DFT results

monoclinic Ti3V2N4 (C2/m), pressurized to 4 GPa; DFT (PBEsol); mean atomic volume 9.7 Å³ per atom
triclinic C10H18Br2N4Se2Sn (P-1); HSE06+D3(BJ) (remark: doubtful: it includes the strain energy of another functional's geometry); E_form -0.18 eV atom⁻¹
CdHgSTe (P3m1); DFT (PBEsol); calculated electronic band gap 0.00 eV
cubic In3S4 (Fd-3m), (001)-plane biaxial strain: -1%; AM05; calculated electronic band gap 0.00 eV
rhombohedral Zn2LaBiO6 (R-3), shear strain of +3.6% between the [11-20] and [1-100] directions; HSE06 hybrid DFT; mean NN distance 2.047 Å; distance from lanthanum to the closest atom in its first coordination shell 2.412 Å; longest La–neighbour distance in the first coordination sphere 2.451 Å
DyCuOSe (P4/nmm); r2SCAN meta-GGA; net magnetic moment μ 1.25 Bohr magnetons per atom
rutile tin dioxide (P42/mnm), (100)-plane biaxial strain: +1.5%; B3LYP; calculated minimum direct band gap 2.998 eV; vs observed: unstrained SnO2 (P42/mnm): band gap = 3.6 eV (0 K)
triclinic Mo2O2ICl7 (P1), (100)-plane biaxial strain: +0.75%; r²SCAN+rVV10; electron effective mass m* 1.50 mₑ